Q: What does r2SCAN give for the Li-Zn compound LiZn₃ (space group P6₃/mmc, #194)?
A: The DOS near EF (about ±0.2 eV) is 0.230 states/eV per atom.